InAl2SnSe6 (C2/c, No. 15) by r2SCAN+rVV10 -> NN Al–Se separation 2.37 Å, NN In–Se separation 2.70 Å, NN Sn–Se separation 2.75 Å
C13H10Br2FNO (P-1, No. 2) by r2SCAN+rVV10 -> NN C–Br separation 2.00 Å, NN H–Br separation 2.18 Å
ScMo6S8 (P1, No. 1) by r2SCAN -> NN Mo–S separation 2.39 Å, NN Sc–S separation 2.46 Å
CaMg2Au2In2 (R-3m, No. 166) by r2SCAN -> NN Mg–Au separation 2.73 Å, NN Au–In separation 2.74 Å, NN Ca–In separation 3.30 Å
Sc2RuRh (Fm-3m, No. 225) by r2SCAN -> NN Sc–Rh separation 2.77 Å, NN Sc–Ru separation 2.77 Å
Sr2Ti13O22 (C2, No. 5) by r2SCAN+U -> NN Ti–O separation 1.91 Å, NN Sr–O separation 2.67 Å
Ce2Te7O17Br2 (P2/c, No. 13) by r2SCAN -> NN Te–O separation 1.86 Å, NN Ce–O separation 2.15 Å, NN Te–Br separation 3.32 Å
Fe4Ti2O9 (Cc) by r2SCAN+U -> NN Ti–O separation 1.82 Å, NN Fe–O separation 1.94 Å